DFT results

At the PBEsol level, 4H-SiC (initially P63mc) (remark: doubtful: it includes the strain energy of another functional's geometry) shows a total energy with respect to the R3m structure of -0.35 meV atom⁻¹.